First-principles data

Formula	System	Theory	Remark	Result
4H-SiC(11-20) with 7.5 Br per nm² adsorbed onto the initially bare surface	reaction HBr(g) → Br(surface) + 1/2 H2(g), lateral cell area of 1.07 nm²	RPBE//r²SCAN+rVV10	r2SCAN+rVV10 missed its lab check on metals	mean reaction energy (from zero up to this coverage) -0.65 eV
Ge(111), with one H on each top Ge atom, after replacing 2.4 H per nm² by Cl	reaction H(surface) + HCl(g) → Cl(surface) + H2(g), 1.25 nm² cell	r²SCAN+rVV10	this method missed its lab check on metals	mean reaction energy (from zero up to this coverage) -0.73 eV; mean reaction energy (from 0.8 per nm² up to this coverage) -0.72 eV
originally adsorbate-free Si(111) in the (2×2) adatom/rest-atom reconstruction, with 1.3 Cl nm⁻² added by adsorption	reaction HCl(g) → Cl(surface) + 1/2 H2(g), lateral cell area of 1.53 nm²	r²SCAN+rVV10	this method missed its lab check on metals	mean reaction energy (from zero up to this coverage) -1.82 eV
F/Ru(10-10) with 17.4 F atoms nm⁻² adsorbed on the originally clean surface	reaction HF(g) → F(surface) + 1/2 H2(g), lateral cell area of 0.92 nm²	rev-vdW-DF2//r²SCAN+rVV10	r2SCAN+rVV10 missed its lab check; a rebuilt layer, which a real surface needn't reach; its electronic state is in doubt; r2SCAN+rVV10's magnetism here may be an artefact	mean reaction energy (from zero up to this coverage) -0.04 eV